- manganese nickel gallium arsenide Mn₂Ni₂GaAs (space group P2₁/m, monoclinic), (100) face: r²SCAN surface energy 1.31 J m-2
- TiPd3Zn2 (space group P-3m1): r²SCAN enthalpy of formation -0.56 eV atom⁻¹
- V-Tc-Mn-Ru compound V₃Tc₃MnRu (space group R3̄m, rhombohedral): r2SCAN+rVV10 FM stabilisation energy against the most favourable competing order 148 meV per magnetic atom
- WLiSbO₆ (space group P312, trigonal): r²SCAN enthalpy of formation -1.91 eV atom⁻¹
- RuCrSbO₇ (space group P2/c, monoclinic): r2SCAN+U+rVV10 crystal density 6.14 g/cm^3, decomposition energy (negative if stable) 61 meV/atom, D(E_F) 0.19 per eV per atom
- Au₂ZrAsP (space group Pm, monoclinic): r2SCAN+rVV10 enthalpy of formation -0.57 eV atom⁻¹
- ZnSc3HfNb5N10 (space group C2221): r²SCAN K_0 280 GPa
- scandium ruthenium germanide ScRu₃Ge (space group Fm3̄m, cubic): r²SCAN crystal density 9.10 g/cm^3, decomposition energy (negative if stable) 183 meV/atom, cohesive energy 5.69 eV atom⁻¹, D(E_F) 0.43 per eV per atom
- Fe₂BaGeSe₆ (space group P1̄, triclinic): r²SCAN crystal density 4.80 g/cm^3, decomposition energy (negative if stable) 75 meV/atom, cohesive energy 3.79 eV atom⁻¹
- Ti7Mn2Cu3O2 (space group Imma): r²SCAN decomposition energy (negative if stable) 26 meV/atom, D(E_F) 0.54 per eV per atom
- Bi₂OS₂ (space group P4/nmm, tetragonal): vdW-DF3-opt2 total magnetic moment per atom 0.00 μB per atom
- Ni2SnO5 (space group C2/m): r2SCAN+U+rVV10 total magnetic moment per atom 0.00 μB per atom